First-principles data

* Y6ScInN8 (C2/m), +4.5% uniaxial strain along [100]: r²SCAN volume 14.4 Å³ per atom
* tetragonal SnF2 (P4_2/mnm): PBE (remark: doubtful) density 4.380 g/cm³ [experimental value: SnF2 (C2/c): density = 4.85 g/cm³ (293 K)]